Computed values

[binary-encounter-Bethe (BEB) theory on G0W0 levels//ωB97X-D3(BJ)] gaseous Ti(SH)2, name: bis(sulfanyl)titanium (remark: not checked against measurements): total electron-impact ionization cross section at 50 eV = 13.1 Å², total electron-impact ionization cross section at 70 eV = 13.2 Å², total electron-impact ionization cross section at 100 eV = 12.4 Å², total electron-impact ionization cross section at 200 eV = 9.40 Å², total electron-impact ionization cross section at 500 eV = 5.36 Å², total electron-impact ionization cross section at 1000 eV = 3.21 Å²
[LDA] monoclinic (P21/c) Hf0.5Zr0.5O2 with Zn on 6.25% of the cation sites and W on 6.25% of the cation sites, stress-free, one quasi-random Hf14Zr14Zn2W2O64 cell (remark: not checked against measurements): mean optical permittivity = 5.32
[HISS] H interstitial defect near the Al₂O₃–In₀.₅Ga₀.₅As(110) interface, 0.2 Å into the amorphous Al2O3 from interface 2, the lower (110) face of In0.5Ga0.5As against Al2O3, bonded to 1 As at charge +1, bonded to 1 Al + 1 Ga at charge -1, Fermi level at the VBM of In0.5Ga0.5As, against H2 molecules (remark: one site in one model; includes a wider rearrangement of the stack; not checked against measurements): formation energy (charge -1) = 0.81 eV
[harmonic transition-state theory on rev-vdW-DF2] reaction H2* + Cl* → HCl* + H* on Si-terminated tetragonal MoSi2(112) precovered with 8.1 Cl per nm², 1.24 nm² cell (remark: this method missed its lab check on clean surfaces' barriers; the surface itself rearranges; the layer rearranges into a lower form than its reference; the layer has a lower arrangement that the search missed; may include a further rebuilding of the surface): log10 of the forward rate constant in s⁻¹ (200 °C, per site at unit coverages) = -3.2, log10 of the forward rate constant in s⁻¹ (300 °C, per site at unit coverages) = -1.0, log10 of the forward rate constant in s⁻¹ (400 °C, per site at unit coverages) = 0.6, log10 of the backward rate constant in s⁻¹ (300 °C, per site at unit coverages) = -0.3
[HSE06 ΔSCF on r2SCAN+rVV10 geometries] 2×1-reconstructed Si(100) slab with both atoms of every dimer singly Cl-terminated, F atom (bonded to Si of the surface; 2.0 Å below the adsorbate-free surface's top heavy atom) of reacted SF4 (split into F2S (with no bond to the surface) and 2 × F (on Si)), coverage 0.85 per nm² (remark: not checked against measurements; other products may be lower): core-level F 1s binding-energy shift (relative to F bonded to S in gaseous SF4, a mean over 4 such atoms) = -2.87 eV
[PBEsol on rescaled r2SCAN geometries] C1 Ta1 (#225), P at a vacancy trap on the C sublattice, P next to 6 Ta, including the vacancy's formation, P taken from P2 gas, removed C referred to the pure element (remark: not checked against measurements): solution energy (without zero-point energy) = 0.95 eV, solution energy (with zero-point energy from r2SCAN) = 1.01 eV
[r2SCAN] amorphous InGaZnO_x (In/Ga/Zn molar ratio 2/3/1), O atom (bonded to 1 In and 2 Ga at 1.85 to 2.23 Å), defect-free, quenched sample 4 (remark: such values missed their lab check; a learned potential made the glass): quadrupole coupling C_Q of ¹⁷O = 4.56 MHz, field-gradient asymmetry η = 0.69
[r2SCAN] Ni3 Si1 (#221), I at a vacancy trap on the Ni sublattice, I next to 11 Ni and 1 Si, one Si atom moved from its own site to a site of Ni (remark: rough, from a coarse k-mesh): relaxation volume = 13.7 Å³
[r2SCAN on HSE06 geometries] cubic diamond (C), magnesium–silicon complex (Mg_C–Si_C), charge -1, spin 1/2, about Cs symmetry, nucleus: C with 3 C at 1.45 to 1.53 Å and 1 Mg at 1.83 Å, 2.3 Å from the atom with the most spin (remark: in a test radical the isotropic part was over 25% off the all-electron value): isotropic ¹³C hyperfine coupling a = 129 MHz, axial ¹³C hyperfine coupling b (A∥ = a + 2b) = 36.0 MHz
[HSE06] rhombohedral LiNbO₃ (#161), silver interstitial (Agᵢ) (remark: a lower state may be missing; a less sure level; a charge may not be stable; the guest may have taken a host atom's site; this method missed its lab check on levels): zero phonon line (electron capture at charge +2) = 3.41 eV, relaxation energy (electron capture at charge +2) = 1.36 eV, mean phonon energy (electron capture at charge +2) = 59 meV, lower bound on the Huang Rhys factor (electron capture at charge +2) = 23.2, classical barrier to nonradiative capture (electron capture at charge +2) = 0.77 eV, emission peak if radiative (electron capture at charge +2) = 2.05 eV
[r2SCAN+rVV10] AlN(10-10) surface carrying 8.6 adsorbed fluorine atoms per nm², with no adsorbates beforehand, 0.93 nm² cell (remark: a rebuilt layer, which a real surface needn't reach): shift of the vacuum level from the unmodified surface (against the potential deep in the slab) = 3.26 eV
[r2SCAN with half a core hole] amorphous InGaZnO_x (In/Ga/Zn molar ratio 2/1/2), O atom (neighbours Zn at 1.93 Å (which has 4 O), In at 2.04 Å (5 O), In at 2.20 Å (6 O)), defect-free, quenched sample 6, 1 eV broadening, energy scale calibrated to ZnO's measured peak (remark: such values missed their lab check; a learned potential made the glass): onset of the O K-edge absorption (where the cross-section reaches 0.25 Mb) = 531.08 eV, centroid of the O K-edge absorption (over 528 to 548 eV) = 538.41 eV, peak energy of the O K-edge absorption (1st of 4 peaks) = 535.9 eV, peak energy of the O K-edge absorption (2nd of 4 peaks) = 539.3 eV, peak energy of the O K-edge absorption (3rd of 4 peaks) = 542.4 eV, peak energy of the O K-edge absorption (4th of 4 peaks) = 545.1 eV
[r2SCAN+rVV10] In-doped layered hexagonal GaN (8.33% of cation sites, layers held flat), clamped to the wurtzite phase's (0001) plane at -2% biaxial strain, one quasi-random Ga44In4N48 cell: mean Bader charge of Ga = 1.66 e, mean Bader charge of In = 1.65 e, mean Bader charge of N = -1.66 e
[r2SCAN ΔSCF on r2SCAN+rVV10 geometries] bare Cu2O(111), Cl atom (in C3H7Cl2Si; bonded to Si) of reacted Si(nPr)Cl3 (split into C3H7Cl2Si (on Cu and O) and Cl (on Cu)), coverage 0.81 per nm² (remark: its lab check passed, but had no case like this; another termination may be more stable; the surface is metastable, as it has a lower form; includes a rearrangement of the slab; other products may be lower): core-level Cl 2p3/2 binding energy (from the vacuum level of the adsorbate-free surface, calibrated to one measured line) = 205.33 eV
[r2SCAN+rVV10] low-cristobalite SiO₂(101) surface with 4.9 F per 100 Å², etch step (*O)2SiF2 + CF3(g) → (*O)SiF2• + *OCF3 (CF3• breaking the Si-O back bond, from the O side; once the site has reacted with 1 HF), 1.63 nm² cell: highest occupied level of the slab (before the step, relative to vacuum) = -9.26 eV, lowest unoccupied level of the slab (before the step, relative to vacuum) = -2.27 eV
[HSE06] β-Si₃N₄, carbon–hafnium complex (C_Si–Hf_Si), charge -1, spin 1/2, about Cs symmetry, nucleus: N with 3 Si at 1.73 to 1.75 Å, 3.84 Å from the atom with the most spin, mean of 2 alike: principal ¹⁴N hyperfine value (smallest in size) = 6.12 MHz, principal ¹⁴N hyperfine value (middle in size) = 6.15 MHz, principal ¹⁴N hyperfine value (largest in size) = 7.32 MHz, core-polarization part of the isotropic ¹⁴N hyperfine coupling = -0.21 MHz
[r2SCAN] added argon atom in amorphous TiN, in one cell, at the highest saddle of the easiest endless path, with nearby atoms N 2.36, N 2.37, Ti 2.37, Ti 2.39, Ti 2.48, N 2.55, N 2.60, Ti 2.72 Å away, without zero-point energy (remark: not checked against measurements; the glass itself settled at a site, which makes this unsure; a most stable site has a host atom moved to another place, and a lower one may have been missed; for H in metallic glasses such barriers are mostly above the measured ones; a learned potential made the glass): activation energy of diffusion = 5.33 eV
[PBEsol (partly with r2SCAN force constants) + T-matrix and Boltzmann transport] zinc-blende ZnSe (#216), substitutional nitrogen impurity at the selenium site (N_Se), charge -1, no free-carrier scattering, 1e20 defects/cm³ (remark: the same calculation in r2SCAN missed its lab check on dopants that give free carriers): mean phonon-defect scattering rate from the mass change alone (0.5 THz) = 0.018 ns⁻¹, mean phonon-defect scattering rate from the mass change alone (1 THz) = 0.33 ns⁻¹, mean phonon-defect scattering rate from the mass change alone (1.5 THz) = 2.2 ns⁻¹, mean phonon-defect scattering rate from the mass change alone (2 THz) = 11 ns⁻¹, mean phonon-defect scattering rate from the mass change alone (3 THz) = 25 ns⁻¹
[B3LYP-D4/C-PCM] second intermediate in the aqueous cleavage of the Si-O bond of Si(OH)3-OB(OH)3⁻ (a cluster model of borosilicate glass) by F⁻ with NH4⁺, 3 further explicit waters, etchant at 1 mol/L, its parts already together, associative path; at this point: adduct: Si-O distance (bond to the leaving group) = 1.869 Å, Si-F distance (new bond) = 1.712 Å, angle between the new bond and the bond to the leaving group = 176 degrees
[DD-r2SCAN] wurtzite ZnO, copper–sodium complex (Cu_Zn–Na_Zn), in its lowest form at each charge (remark: not checked against measurements): relaxation volume (charge 0) = 4.1 Å³, slope of the formation energy with tensile biaxial strain in the (001) plane (charge 0) = -52 meV/%, slope of the formation energy with tensile strain under uniaxial stress along [100] (charge 0, minimum over orientations) = -22 meV/%, slope of the formation energy with tensile strain under uniaxial stress along [100] (charge 0, maximum over orientations) = 1 meV/%
[LDA] monoclinic (P21/c) Hf0.5Zr0.5O2 with Al on 6.25% of the cation sites, Ti on 3.12% of the cation sites and compensating vacancies on 1.56% of the O sites, stress-free, one quasi-random Zr15Hf14Al2TiO63 cell (remark: not checked against measurements): energy relative to the polar Pca21 phase = -33.2 meV per formula unit
[TASK] N dangling-bond site backed by two Si with F added, close to the Si₃N₄/polar-GaN interfaces, 1.8 Å into the amorphous Si3N4 from interface 2, the N face, (000-1), of GaN against Si3N4 (remark: one site in one model; one charge is only metastable; the glass itself may hold the carrier; a lower structure may be missing; the passivant doesn't stay bonded at the defect; the defect moves or rebonds away from this site; the carrier is trapped on other atoms nearby; the same calculation in HSE06 missed its lab check): transition level above valence band of GaN (+1/-1) = 0.12 eV
[binary-encounter-Bethe (BEB) theory on G0W0 levels//ωB97X-D3(BJ)] gaseous SiMe(NMe2)2, name: bis(dimethylamido)(methyl)silicon (remark: this method missed its lab check): peak total electron-impact ionization cross section = 24.4 Å²
[r2SCAN] added fluorine atom in amorphous WSi₂, mean over cells, most stable site half filled in equilibrium with ideal F2 gas (remark: not checked against measurements; a cell of the glass isn't fully settled; a most stable site has a host atom moved to another place, and a lower one may have been missed; a learned potential made the glass): log10 of the gas pressure in bar (25 °C) = -86.8, log10 of the gas pressure in bar (100 °C) = -67.6, log10 of the gas pressure in bar (400 °C) = -33.8
[HSE06-D3(BJ)//r2SCAN+rVV10 with a ωB97M-V cluster correction] Cl-Ge(100) surface (2×1, 1 Cl on each dimer atom), etch step (*Ge)2GeCl2 + HF(g) → (*Ge)GeCl2F + *GeH (HF breaking the Ge-Ge back bond; once the site has reacted with 1 Cl2), 1.28 nm² cell (remark: not checked against measurements; includes the strain of a crowded layer): adsorption energy before reaction (negative if bound) = -0.32 eV, reaction energy (from the separated reactants to the product) = -0.78 eV
[rev-vdW-DF2] bare Ir(111) surface, ordered monolayer of the carboxylic acid C3H6O2 (R-COOH → RCOO* + ½ H2, R = ethyl), 5.24 molecules per nm², 1 per cell (remark: not checked against measurements; a thicker slab probably binds a little more strongly): reaction energy per molecule (from the uncoated surface and the gas, negative if favourable) = -0.95 eV, reaction energy per area (from the uncoated surface and the gas, negative if favourable) = -5.0 eV/nm²
[r2SCAN ΔSCF] amorphous In-Ga oxide (In:Ga = 1:5), O atom (neighbours Ga at 1.94 Å (which has 3 O), Ga at 1.94 Å (5 O), In at 2.12 Å (6 O); 3.54 Å from the defect) at an O vacancy (charge 0; the missing O was bonded to 3 Ga; nearest metals Ga at 1.9 Å, Ga at 2.2 Å, Ga at 2.4 Å, Ga at 2.6 Å and Ga at 3.9 Å) (remark: not checked against measurements; a learned potential made the glass): core-level O 1s binding-energy shift (relative to its element's mean in the defect-free film) = -1.04 eV
[r2SCAN] O-vacancy–F complex near the SiO₂/Si₀.₇₅Ge₀.₂₅(110) interface (Si₀.₇₅Ge₀.₂₅ strained to Si), 0.3 Å into the amorphous SiO2 from interface 1 (remark: one site in one model; shallow levels aren't counted): stable charge with the Fermi level at the VBM of Si0.75Ge0.25 = 1 e, stable charge with the Fermi level at the CBM of Si0.75Ge0.25 = -1 e
[r2SCAN] 4H-SiC (#186), gallium–oxygen complex (Ga_Si–O_C), 4H polytype, charge -1, on the C site with 4 Si at 1.89 Å and the Si site with 4 C at 1.89 to 1.90 Å, atom: Ga with 3 C at 1.98 to 2.08 Å and 1 O at 2.25 Å, part of the defect: Bader charge of Ga (ground state) = 1.17 e
[PBEsol on HSE06 geometries] zinc-blende GaP (F-43m), N on P's site next to a vacancy of P, charge 0, spin 1/2, about C1 symmetry, nucleus: P with 4 Ga at 2.34 to 2.44 Å, 2.44 Å from the atom with the most spin (remark: this charge is never the stable one): net spin on the atom (in its Voronoi cell) = 0.065 electrons
[PBEsol] hydroxylated monoclinic HfO2(-111), with 2.3 terminal OH and 2.3 bridging OH per nm², band of the symmetric Hf-O stretch of OH bonded to two Hf (mixed with the antisymmetric Hf-O stretch of O bonded to four Hf; one mode per cell) at the reacting site after the step O-HfCl3* + H2O → O-HfCl2(OH)* + HCl (earlier: HfCl4 binds at O-H and loses Cl as HCl), 1.3 nm² cell (remark: the product may have lower forms): mean length of the stretching bonds = 2.094 Å
[HSE06 on r2SCAN+rVV10 geometries] polar orthorhombic (Pca21) HfO₂ with Sr on 6.25% of the cation sites and compensating vacancies on 3.12% of the O sites, (111) film at -2% biaxial strain, one quasi-random Hf30Sr2O62 cell, lowest unconstrained path found for polarization reversal in 32 formula units: calculated band gap (at the transition state) = 5.64 eV